DFT results

| formula | symmetry | system | theory | remark | density of states within about 0.4 eV of the Fermi level [states/eV per atom] |
|---|---|---|---|---|---|
| Fe2TaSc | Fm-3m, No. 225 | Al at the Fe position, substituted fraction x = 1/16 | PBEsol | doubtful: the average over energy may be far from the value at the Fermi level itself, and can even change the other way | 0.515 |